otherwise hydrogen-terminated Si(110) surface, reaction SiH2Br2(g) → SiH2Br* + Br* (dissociative adsorption) at two bonded surface atoms (bare Si and bare Si), A_cell = 1.25 nm² by transition-state theory on RPBE//r2SCAN+rVV10 (remark: r2SCAN+rVV10 missed its lab check on barriers) → log10 of the rate of crossing the barrier in s⁻¹ (from the gas at 1 Torr, per free site, 400 °C) -1.7, log10 of the rate of crossing the barrier in s⁻¹ (from the gas at 1 Torr, per free site, 600 °C) -1.1, log10 of the rate of crossing the barrier in s⁻¹ (from the gas at 1 Torr, per free site, 800 °C) -0.7, log10 of the rate of crossing the barrier in s⁻¹ (from the gas at 1 Torr, per free site, 1000 °C) -0.4
(101) face of low cristobalite (SiO₂) bearing 4.9 F atoms per nm², etch step (*O)SiF3 + COF2(g) → *OCOF + SiF4(g) (COF2 breaking the last Si-O back bond; once the site has reacted with 2 HF), A_cell = 1.63 nm² by transition-state theory on HSE06-D3(BJ)//r2SCAN+rVV10 with a ωB97M-V cluster correction (remark: r2SCAN+rVV10 missed its lab check on barriers) → log10 of the rate of crossing the barrier in s⁻¹ (from the gas at 1 Torr, per free site, 25 °C) -32.0, log10 of the rate of crossing the barrier in s⁻¹ (from the gas at 1 Torr, per free site, 250 °C) -18.5, log10 of the rate of crossing the barrier in s⁻¹ (from the gas at 1 Torr, per free site, 600 °C) -11.1, log10 of the rate constant of crossing the barrier in s⁻¹ (from the adsorbed state, 25 °C) -26.6, log10 of the rate constant of crossing the barrier in s⁻¹ (from the adsorbed state, 250 °C) -11.0, log10 of the rate constant of crossing the barrier in s⁻¹ (from the adsorbed state, 600 °C) -2.6